Simulation summary

HfO2:Ba (Pca2₁, 3.12% cation-site substitution, 1.56% of O sites vacant for charge balance), -2% biaxial strain relative to the polar phase's (111) plane, lowest-energy orientation for this phase, one Hf31BaO63 SQS cell; r²SCAN+rVV10; effective coordination number of Ba 6.9; average length of bonds to Ba 2.572 Å; effective coordination number of Hf 6.7; average length of bonds to Hf 2.115 Å; effective coordination number of O 3.3; average length of bonds to O 2.115 Å
Ba-substituted m-phase ZrO2 (P21/c) with a Ba cation fraction of 6.25% and a compensating O-vacancy fraction of 3.12%, -2% biaxial strain relative to the polar phase's (111) plane, lowest-energy orientation for this phase, one Zr30Ba2O62 SQS cell; r²SCAN+rVV10; effective coordination number of Ba 6.1; average length of bonds to Ba 2.577 Å; effective coordination number of Zr 6.3; average length of bonds to Zr 2.127 Å; effective coordination number of O 3.2; average length of bonds to O 2.129 Å
superlattice of alternating (111) layers of rock-salt SrO and BaO, sublayers of 1 and 1 cation planes, respectively, stress-free R-3m structure; r²SCAN+rVV10 (remark: not checked against measurements); effective coordination number of Ba 6; maximum displacement of barium atoms from their ideal sites 0.00 Å; maximum displacement of oxygen atoms from their ideal sites 0.10 Å
ZrO2:Ba (Pca2₁, 3.12% cation-site substitution, 1.56% of O sites vacant for charge balance), (001) film, equibiaxial strain -3%, one SQS realization, cell contents Zr31BaO63; r²SCAN+rVV10; effective coordination number of Ba 6.9; average length of bonds to Ba 2.581 Å; effective coordination number of Zr 6.6; average length of bonds to Zr 2.121 Å; effective coordination number of O 3.3; average length of bonds to O 2.119 Å
barium-doped tetragonal Hf0.5Zr0.5O2 (space group P42/nmc) with Ba on 3.12% of its cation sites and compensating vacancies on 1.56% of its O sites, unstressed, disorder represented by a single Zr16Hf15BaO63 quasirandom cell; r²SCAN+rVV10 (remark: the tetragonal cell is distorted, and is tetragonal only on average); effective coordination number of Ba 8.3; average length of bonds to Ba 2.622 Å; effective coordination number of Hf 6.7; average length of bonds to Hf 2.134 Å; effective coordination number of Zr 6.8; average length of bonds to Zr 2.158 Å
barium-doped tetragonal Hf0.5Zr0.5O2 (space group P42/nmc) with Ba on 3.12% of its cation sites and compensating vacancies on 1.56% of its O sites, -1% biaxial strain relative to the polar phase's (001) plane, lowest-energy orientation for this phase, one Zr16Hf15BaO63 SQS cell; r²SCAN+rVV10 (remark: the tetragonal cell is distorted, and is tetragonal only on average); effective coordination number of Ba 8.5; average length of bonds to Ba 2.624 Å; effective coordination number of Hf 6.5; average length of bonds to Hf 2.121 Å; effective coordination number of Zr 6.8; average length of bonds to Zr 2.155 Å
Ba-substituted m-phase HfO2 (P21/c) with a Ba cation fraction of 6.25% and a compensating O-vacancy fraction of 3.12%, +2% biaxial strain relative to the polar phase's (001) plane, lowest-energy orientation for this phase, one Hf30Ba2O62 SQS cell; r²SCAN+rVV10 (remark: the monoclinic phase is strongly distorted); effective coordination number of Ba 6.2; average length of bonds to Ba 2.582 Å; effective coordination number of Hf 6.3; average length of bonds to Hf 2.115 Å; effective coordination number of O 3.2; average length of bonds to O 2.119 Å
antipolar orthorhombic (Pbca) Hf0.5Zr0.5O2 with Ba on 9.38% of the cation sites and compensating vacancies on 4.69% of the O sites, stress-free, one quasi-random Zr15Hf14Ba3O61 cell; r²SCAN+rVV10; effective coordination number of Ba 6.9; average length of bonds to Ba 2.601 Å; effective coordination number of Hf 6.4; average length of bonds to Hf 2.121 Å; effective coordination number of Zr 6.3; average length of bonds to Zr 2.138 Å